Formula, Symmetry, Case, Method, Remark, Bulk modulus B [GPa], lab value
Nb2S5, "I4/mmm, no. 139", -, SevenNet-0 (machine-learned potential), -, 68, -
ScRu, Pm-3m, on the lattice of ScPt, RPBE, -, 92, -
molybdenum monoarsenide, "I4_1md, no. 109", -, MACE-MPA-0 (machine-learned potential), -, 170, -
LiSb, "P4/mmm, no. 123", -, r2SCAN, -, 43, -
iron monoselenide, "Fm-3m, no. 225", -, PET-OMat-S (machine-learned potential), not the ground state, 110, FeSe (P4/nmm): bulk modulus = 31 GPa (high-resolution neutron powder diffraction)
HfZrI8, P2, -, PET-MAD-S 1.6+D3(BJ) (machine-learned potential), -, 12, -
TiMoRu6, P-6m2, -, MACE-MPA-0 (machine-learned potential), -, 267, -
Rb3K3Ag2O2, "P4mm, no. 99", -, MACE-MPA-0 (machine-learned potential), -, 13, -